LAK on r²SCAN geometries predicts that an In atom (bonded to 5 O at 2.08 to 2.26 Å) in non-crystalline In-Ga oxide of metal composition In:Ga = 1:5 (quenched structure 3, no defects) (remark: such values missed their lab check, which had only other elements; a learned potential made the glass) has a ¹¹⁵In nuclear quadrupole coupling constant (C_Q) of -236 MHz.

r²SCAN with semicore states predicts that an In atom (bonded to 6 O at 2.06 to 2.41 Å) (the higher in coupling of 2 such) in amorphous In-Ga-Zn oxide (In:Ga:Zn = 3:2:1) (defect-free, quenched sample 4) (remark: such values missed their lab check, which had only other elements; a learned potential made the glass) has a ¹¹⁵In nuclear quadrupole coupling constant (C_Q) of 250 MHz.

LAK on r²SCAN geometries predicts that an In atom (bonded to 5 O; 3.23 Å from the defect) at an O vacancy holding two H (charge 0; as two H on metals; the missing O was bonded to 1 In and 2 Zn; nearest metals Zn at 2.0 Å, In at 2.0 Å, Zn at 2.3 Å, In at 3.2 Å and Ga at 3.5 Å) in amorphous InGaZnO_x (In/Ga/Zn molar ratio 3/1/2) (remark: such values missed their lab check, which had only other elements; a learned potential made the glass) has a ¹¹⁵In nuclear quadrupole coupling constant (C_Q) of -169 MHz.

HSE06 on r²SCAN geometries gives an In atom (with a share of the trapped electrons; neighbours O at 2.13, 2.27, 2.27, 2.28 and 2.37 Å; nearest metal Zn at 2.94 Å; 2.2 Å from the defect) at an O vacancy (charge 0; the missing O was bonded to 3 In; nearest metals In at 1.5 Å, In at 2.2 Å, In at 2.6 Å, In at 3.5 Å and Zn at 3.5 Å) in amorphous InGaZnO_x (In/Ga/Zn molar ratio 5/1/6) (remark: such values missed their lab check, which had only other elements; a learned potential made the glass; includes a lasting rearrangement of the glass; the sign means little, as η is near 1) a ¹¹⁵In nuclear quadrupole coupling constant (C_Q) of 239 MHz and a quadrupole asymmetry parameter η of 0.98.

HSE06 on r²SCAN geometries predicts that an In atom (bonded to 6 O; 3.91 Å from the defect) at an O vacancy with one H 3.4 Å away (charge -1; as H on metal; the missing O was bonded to 3 In and 1 Zn; the metals nearest to the vacant site are In at 1.7 Å, In at 2.0 Å, In at 2.4 Å, In at 2.5 Å and Zn at 3.7 Å) in non-crystalline In-Zn oxide of metal composition In:Zn = 5:1 (remark: such values missed their lab check, which had only other elements; a learned potential made the glass; the structure isn't a minimum in HSE06; it may ionize in a larger cell; metals trap two of the electrons, and in HSE06 such forms are almost never as stable as charge +1) has a ¹¹⁵In nuclear quadrupole coupling constant (C_Q) of 349 MHz.

LAK on r²SCAN geometries predicts that an In atom (bonded to 5 O; to 6 O without the defect; 2.29 Å from the defect) at an O vacancy (charge +2; the missing O was bonded to 3 In; nearest metals In at 2.2 Å, In at 2.3 Å, In at 2.4 Å, Ga at 3.6 Å and Ga at 3.8 Å) in amorphous In-Ga oxide (In:Ga = 3:1) (remark: such values missed their lab check, which had only other elements; a learned potential made the glass; includes a lasting rearrangement of the glass) has a ¹¹⁵In nuclear quadrupole coupling constant (C_Q) of 166 MHz.

LAK on r²SCAN geometries predicts that an In atom (bonded to 5 O; 2.56 Å from the defect) at interstitial H (charge +1; as a hydroxyl; nearest metals In at 2.5 Å, In at 2.6 Å, Zn at 2.6 Å, In at 2.7 Å and Zn at 2.7 Å) in amorphous In-Ga-Zn oxide (In:Ga:Zn = 5:1:3) (remark: such values missed their lab check, which had only other elements; a learned potential made the glass) has a ¹¹⁵In nuclear quadrupole coupling constant (C_Q) of 239 MHz.

LAK on r²SCAN geometries gives an In atom (bonded to 6 O; 2.55 Å from the defect) at interstitial H (charge -1; as a hydroxyl; nearest metals In at 2.5 Å, In at 2.7 Å, In at 2.7 Å, In at 2.7 Å and In at 2.8 Å) in non-crystalline In-Ga oxide of metal composition In:Ga = 2:1 (remark: such values missed their lab check, which had only other elements; a learned potential made the glass; metals trap two of the electrons, and in HSE06 such forms are almost never as stable as charge +1; includes a lasting rearrangement of the glass) a ¹¹⁵In nuclear quadrupole coupling constant (C_Q) of -156 MHz.

DFT (r2SCAN) predicts that an In atom (bonded to 5 O; to 6 O without the defect; 3.34 Å from the defect) at an O vacancy (charge +2; the missing O was bonded to 3 In and 1 Ga; nearest metals In at 2.2 Å, In at 2.3 Å, In at 2.5 Å, Ga at 2.6 Å and Ga at 3.1 Å) in amorphous InGaZnO_x (In/Ga/Zn molar ratio 2/1/3) (remark: such values missed their lab check, which had only other elements; a learned potential made the glass; the sign means little, as η is near 1) has a ¹¹⁵In nuclear quadrupole coupling constant (C_Q) of -197 MHz and a quadrupole asymmetry parameter η of 0.96.

LAK on r²SCAN geometries gives an In atom (neighbours O at 2.10, 2.12, 2.16, 2.16, 2.18 and 2.59 Å; nearest metal Zn at 2.90 Å; 2.96 Å from the defect) at interstitial H (charge +1; as a hydroxyl; nearest metals Ga at 2.4 Å, Zn at 2.4 Å, Zn at 2.7 Å, In at 3.0 Å and In at 3.2 Å) in amorphous InGaZnO_x (In/Ga/Zn molar ratio 3/1/1) (remark: such values missed their lab check, which had only other elements; a learned potential made the glass) a ¹¹⁵In nuclear quadrupole coupling constant (C_Q) of 147 MHz and a quadrupole asymmetry parameter η of 0.43.

DFT (r2SCAN) predicts that an In atom (bonded to 5 O; 3.92 Å from the defect) at interstitial H (charge -1; as H on metal; nearest metals In at 1.9 Å, In at 2.0 Å, In at 2.2 Å, In at 3.0 Å and Zn at 3.3 Å) in non-crystalline In-Zn oxide of metal composition In:Zn = 2:1 (remark: such values missed their lab check, which had only other elements; a learned potential made the glass; usually not the lowest form at this charge; includes a lasting rearrangement of the glass) has a ¹¹⁵In nuclear quadrupole coupling constant (C_Q) of 184 MHz and a quadrupole asymmetry parameter η of 0.60.

r²SCAN with semicore states gives an In atom (bonded to 6 O at 2.13 to 2.23 Å) in non-crystalline In-Zn oxide of metal composition In:Zn = 1:5 (quenched structure 3, no defects) (remark: such values missed their lab check, which had only other elements; a learned potential made the glass) a ¹¹⁵In nuclear quadrupole coupling constant (C_Q) of 105 MHz.